{"compound": "LiMgAs", "space_group": "F-43m", "method": "HSE06", "calculated band-gap energy [eV]": 1.96}